| formula | space group | theory | result |
|---|---|---|---|
| SrBi₆O₄(PO₄)₄ | No. 2 | DFT (r2SCAN) | Bi 6s orbital occupancy per atom 1.8; barycentre of the filled part of the Bi 6s band referenced to the valence band edge E_v -7.79 eV; Bi 6p orbital occupancy per atom 1.3; barycentre of the filled part of the Bi 6p band referenced to the valence band edge E_v -3.62 eV; P 3p orbital occupancy per atom 1.0; barycentre of the filled part of the P 3p band referenced to the valence band edge E_v -4.96 eV |
| beta-Al2Te3 | P21/c | r²SCAN+rVV10 | Al 3p orbital occupancy per atom 1.8; Te 5s orbital occupancy per atom 1.7; barycentre of the filled part of the Te 5s band referenced to the valence band edge E_v -10.71 eV; Te 5p orbital occupancy per atom 4.4; barycentre of the filled part of the Te 5p band referenced to the valence band edge E_v -2.32 eV |
| CeCoIn₅ | No. 123 | DFT (r2SCAN) | Ce 5d orbital occupancy per atom 2.6; occupied Ce 5d band center relative to the Fermi level -2.44 eV; Ce 4f orbital occupancy per atom 1.1; occupied Ce 4f band center relative to the Fermi level -0.49 eV; Co 3d orbital occupancy per atom 7.9; occupied Co 3d band center relative to the Fermi level -1.61 eV |
| Sr₂NiCu₃As₄ | No. 115 | DFT (r2SCAN) | Ni 3d orbital occupancy per atom 9.0; occupied Ni 3d band center relative to the Fermi level -1.55 eV; Cu 3d orbital occupancy per atom 9.7; occupied Cu 3d band center relative to the Fermi level -3.40 eV; As 4s orbital occupancy per atom 1.8; occupied As 4s band center relative to the Fermi level -11.33 eV |
| NaTaS₆ | No. 9 | DFT (r2SCAN) | Ta 5d orbital occupancy per atom 3.7; S 3p orbital occupancy per atom 4.3; barycentre of the filled part of the S 3p band referenced to the valence band edge E_v -3.44 eV |
| Sr₃Ag₁₁ | No. 71 | DFT (r2SCAN) | Ag 4d orbital occupancy per atom 9.9; occupied Ag 4d band center relative to the Fermi level -4.81 eV |
| ScNiRuAl | No. 216 | DFT (r2SCAN) | Sc 3d orbital occupancy per atom 1.9; occupied Sc 3d band center relative to the Fermi level -2.62 eV; Ni 3d orbital occupancy per atom 8.8; occupied Ni 3d band center relative to the Fermi level -2.33 eV; Ru 4d orbital occupancy per atom 7.6; occupied Ru 4d band center relative to the Fermi level -2.32 eV |
| Ti₂VRh | No. 123 | DFT (r2SCAN) | Ti 3d orbital occupancy per atom 2.9; occupied Ti 3d band center relative to the Fermi level -1.89 eV; V 3d orbital occupancy per atom 3.9; occupied V 3d band center relative to the Fermi level -1.50 eV; Rh 4d orbital occupancy per atom 8.3; occupied Rh 4d band center relative to the Fermi level -3.43 eV |
| BaMn₂O(PO₄)₂ | No. 5 | r²SCAN+U | O 2p orbital occupancy per atom 5.1; barycentre of the filled part of the O 2p band referenced to the valence band edge E_v -3.44 eV |
| Y₂MgNi₄Sn₃ | No. 115 | DFT (r2SCAN) | Y 4d orbital occupancy per atom 2.1; occupied Y 4d band center relative to the Fermi level -2.17 eV; Ni 3d orbital occupancy per atom 9.0; occupied Ni 3d band center relative to the Fermi level -1.70 eV; Sn 5s orbital occupancy per atom 1.4; occupied Sn 5s band center relative to the Fermi level -7.99 eV |
| LaYRu | No. 107 | r²SCAN+rVV10 | La 5d orbital occupancy per atom 2.3; occupied La 5d band center relative to the Fermi level -1.78 eV; La 4f orbital occupancy per atom 0.2; occupied La 4f band center relative to the Fermi level -1.51 eV; Y 4d orbital occupancy per atom 1.9; occupied Y 4d band center relative to the Fermi level -1.78 eV |
| Pd₂AlSn | No. 123 | DFT (r2SCAN) | Pd 4d orbital occupancy per atom 9.4; occupied Pd 4d band center relative to the Fermi level -3.73 eV; Al 3p orbital occupancy per atom 2.1; occupied Al 3p band center relative to the Fermi level -4.35 eV; Sn 5s orbital occupancy per atom 1.4; occupied Sn 5s band center relative to the Fermi level -7.49 eV |